Simulation summary

When TaSi4C5 in P3m1, #156 is calculated with HSE06 hybrid DFT, the calculated band gap is 0.00 eV. We ran GW (G₀W₀@r2SCAN) on CaBi2HfO6 in R3, #146 (-3.6% biaxial strain in the (0001) plane, other dimensions held) and found that its calculated band gap is 4.35 eV.